Computed values

According to r²SCAN, CePuP2 [No. 166] has a net magnetization of 1.46 μB per atom.